First-principles data

According to LDA, a sheet of PbBrI (R3m) (2 layers) (remark: doubtful) has an ionization potential of 6.72 eV. At the rev-vdW-DF2 level, InMnPCl (R3m) shows a density of states within about 0.2 eV of the Fermi level of 0.642 states/eV per atom, a mean Fermi velocity of 2.803 10⁵ m/s, a spin polarisation near the Fermi level of -52.57 % and a largest spin moment on one atom of 2.758 μB.